First-principles data

formula, symmetry, functional, result
Y3CuGeSe7, P6_3, r2SCAN meta-GGA, mean Bader atomic volume of yttrium 15.5 Å³; mean Bader atomic volume of copper 14.5 Å³; mean Bader atomic volume of germanium 14.3 Å³; mean Bader atomic volume of selenium 29.5 Å³
CaBe2Ge2, P4/nmm, r2SCAN meta-GGA, mean Bader atomic volume of calcium 13.2 Å³; mean Bader atomic volume of beryllium 3.6 Å³; mean Bader atomic volume of germanium 29.4 Å³
Sc5Se8, C2/m, r²SCAN+rVV10, mean Bader atomic volume of scandium 10.6 Å³; mean Bader atomic volume of selenium 33.1 Å³
Cu2FeGa, P4/mmm, r2SCAN meta-GGA, mean Bader atomic volume of copper 12.1 Å³; mean Bader atomic volume of iron 11.7 Å³; mean Bader atomic volume of gallium 12.8 Å³
Sc12Ni6Te, Im-3, r2SCAN meta-GGA, mean Bader atomic volume of scandium 14.4 Å³; mean Bader atomic volume of nickel 24.8 Å³; mean Bader atomic volume of tellurium 39.6 Å³
C14H14O2Se, P-1, r²SCAN+rVV10, mean Bader atomic volume of carbon 10.2 Å³; mean Bader atomic volume of hydrogen 6.6 Å³; mean Bader atomic volume of oxygen 18.5 Å³; mean Bader atomic volume of selenium 29.8 Å³
Zr6MnSb2, P-62m, r2SCAN meta-GGA, mean Bader atomic volume of zirconium 18.4 Å³; mean Bader atomic volume of manganese 23.7 Å³; mean Bader atomic volume of antimony 31.4 Å³
La8Au2C, C2/m, r2SCAN meta-GGA, mean Bader atomic volume of lanthanum 32.6 Å³; mean Bader atomic volume of gold 37.4 Å³; mean Bader atomic volume of carbon 19.3 Å³
Mg2NiIr3Sn4, P-4m2, r2SCAN meta-GGA, mean Bader atomic volume of magnesium 7.7 Å³; mean Bader atomic volume of nickel 15.5 Å³; mean Bader atomic volume of iridium 28.6 Å³; mean Bader atomic volume of tin 20.6 Å³
Ba5GeSb2, Pnma, r²SCAN+rVV10, mean Bader atomic volume of barium 32.5 Å³; mean Bader atomic volume of germanium 48.1 Å³; mean Bader atomic volume of antimony 57.0 Å³
Zr4RuRh3, I4/mmm, r2SCAN meta-GGA, mean Bader atomic volume of zirconium 13.4 Å³; mean Bader atomic volume of ruthenium 21.8 Å³; mean Bader atomic volume of rhodium 21.7 Å³
BaBiSb, P2_1/m, r²SCAN+rVV10, mean Bader atomic volume of barium 28.7 Å³; mean Bader atomic volume of bismuth 40.8 Å³; mean Bader atomic volume of antimony 39.4 Å³
K2MgCr2O8·2H2O, P-1, r2SCAN meta-GGA, mean Bader atomic volume of potassium 18.7 Å³; mean Bader atomic volume of magnesium 4.7 Å³; mean Bader atomic volume of chromium 7.3 Å³; mean Bader atomic volume of oxygen 16.9 Å³; mean Bader atomic volume of hydrogen 1.7 Å³
hexagonal Laves phase HfFe2, -, r2SCAN meta-GGA, mean Bader atomic volume of hafnium 14.4 Å³; mean Bader atomic volume of iron 14.6 Å³
LaCoPd2Ga4, R-3m, r2SCAN meta-GGA, mean Bader atomic volume of lanthanum 23.7 Å³; mean Bader atomic volume of cobalt 12.5 Å³; mean Bader atomic volume of palladium 20.1 Å³; mean Bader atomic volume of gallium 15.8 Å³
Ba2LaSnS5, Cmc2_1, r²SCAN+rVV10, mean Bader atomic volume of barium 26.9 Å³; mean Bader atomic volume of lanthanum 21.6 Å³; mean Bader atomic volume of tin 19.8 Å³; mean Bader atomic volume of sulfur 31.5 Å³
Zn3Sn2O7, Cmc2_1, r2SCAN meta-GGA, mean Bader atomic volume of zinc 9.7 Å³; mean Bader atomic volume of tin 9.8 Å³; mean Bader atomic volume of oxygen 12.0 Å³
Ba8Pd2PtIn, P2/m, r2SCAN meta-GGA, mean Bader atomic volume of barium 43.6 Å³; mean Bader atomic volume of palladium 51.1 Å³; mean Bader atomic volume of platinum 48.6 Å³; mean Bader atomic volume of indium 79.2 Å³
C13H10FNO4S, Pc, r²SCAN+rVV10, mean Bader atomic volume of carbon 10.7 Å³; mean Bader atomic volume of hydrogen 5.9 Å³; mean Bader atomic volume of oxygen 16.7 Å³; mean Bader atomic volume of nitrogen 7.0 Å³; mean Bader atomic volume of sulfur 6.8 Å³; mean Bader atomic volume of fluorine 15.2 Å³
Tl2USnTe4, P2/m, r²SCAN+rVV10, mean Bader atomic volume of thallium 32.4 Å³; mean Bader atomic volume of uranium 23.5 Å³; mean Bader atomic volume of tin 25.6 Å³; mean Bader atomic volume of tellurium 41.3 Å³
La2Y6Mg, Pnnm, r2SCAN meta-GGA, mean Bader atomic volume of lanthanum 40.2 Å³; mean Bader atomic volume of yttrium 30.3 Å³; mean Bader atomic volume of magnesium 34.2 Å³
PtZn3, Pmmn, r2SCAN meta-GGA, mean Bader atomic volume of platinum 20.4 Å³; mean Bader atomic volume of zinc 11.9 Å³
SrCoIrP2, I-4m2, r2SCAN meta-GGA, mean Bader atomic volume of strontium 18.3 Å³; mean Bader atomic volume of cobalt 11.5 Å³; mean Bader atomic volume of iridium 19.1 Å³; mean Bader atomic volume of phosphorus 19.4 Å³
MgAg2Zn, I-4m2, r2SCAN meta-GGA, mean Bader atomic volume of magnesium 6.0 Å³; mean Bader atomic volume of silver 21.9 Å³; mean Bader atomic volume of zinc 16.9 Å³